Simulation summary

| Formula | Space group | Theory | Maximum on-site magnetic moment [Bohr magnetons] | μ_0M_s [T] | Absolute spin polarisation at the Fermi level [%] | Ferromagnetic stabilization energy relative to the lowest competing magnetic order [meV per magnetic atom] |
|---|---|---|---|---|---|---|
| antiperovskite Fe3SnN | Pm-3m | GGA-PBE | 1.64 | 1.02 | 60 | 2 |